With r2SCAN+D3(BJ), we obtain for Cd4BrCl7 (Pm) a volume per atom of 25.4 Å³ per atom. Calculations on trigonal F<sub>6</sub>KNaTi (P312, no. 149) with WC yield a volume per atom of 16.9 Å³ per atom. With HSE06, we obtain for La6Ge2SeS3 (C2) a volume per atom of 27.7 Å³ per atom. Calculations on tetragonal CdCl<sub>2</sub>F<sub>2</sub>Rb<sub>2</sub> (I4/mmm, no. 139) with B3LYP+SOC yield a volume per atom of 25.3 Å³ per atom. With PET-OMAD-S (machine-learned potential), we obtain for monoclinic Au<sub>2</sub>Cu<sub>3</sub>Sn (C2/m, no. 12) a volume per atom of 15.2 Å³ per atom. With WC, we obtain for Sr4SSe3 (Pmmm) a volume per atom of 29.1 Å³ per atom. With MACE-MPA-0 (machine-learned potential), we obtain for rhombohedral ordered AlP<sub>0.4</sub>As<sub>0.4</sub>Sb<sub>0.2</sub> (R3m, no. 160) a volume per atom of 23.3 Å³ per atom. Calculations on tetragonal AlGa<sub>2</sub>NP<sub>2</sub> (I-4m2, no. 119) with r2SCAN yield a volume per atom of 17.0 Å³ per atom. With optB86b-vdW, we obtain for RuCo2Ag (P3m1) a volume per atom of 13.1 Å³ per atom. Calculations on monoclinic Ge<sub>3</sub>O<sub>8</sub>Ti (C2/m, no. 12) with PBEsol yield a volume per atom of 9.7 Å³ per atom. With HSE06, we obtain for MnNiCu (I4mm) a volume per atom of 12.9 Å³ per atom. Calculations on TaMoN2 (P321) with r2SCAN yield a volume per atom of 11.1 Å³ per atom.